Simulation summary

transition-state theory on r²SCAN+rVV10 gives the reaction aniline → NHPh* + H* (by N-H scission, opening one of the surface's Si-O bonds) on alpha-cristobalite SiO2(101) with 4.9 surface hydroxyls per nm² present as single silanols (at a gas pressure of 10 Pa, in a 1.63 nm² simulation cell) (remark: this method missed its lab check on sticking probabilities; with estimated vibrations) a log10 of the pre-exponential factor for the reaction from the adsorbed state in s⁻¹ at 250 °C of 11.7 and a log10 of the surface reaction rate constant relative to the adsorbed state, k in s⁻¹, T = 250 °C of -7.2.
transition-state theory on r²SCAN+rVV10 predicts that the reaction Hf(MeCp)2Me(OMe) → C14H19HfO* + H* (by C-H scission; Hf(MeCp)2Me(OMe) = methoxo(methyl)bis(methylcyclopentadienyl)hafnium) at a full inhibitor layer of butanethiol (bound by BuSH → C4H9S* + ½ H2; 5.7 per nm²) on bare Ru(0001) slab (at a gas pressure of 10 Pa, in a 1.57 nm² simulation cell) (remark: not checked against measurements; a surface atom is drawn up, over an unknown barrier; from a constrained structure, not a true saddle; the inhibitors move aside, over an unknown barrier; with estimated vibrations) has a log10 of the pre-exponential factor for the reaction from the adsorbed state in s⁻¹ at 250 °C of 10.5 and a log10 of the surface reaction rate constant relative to the adsorbed state, k in s⁻¹, T = 250 °C of -51.5.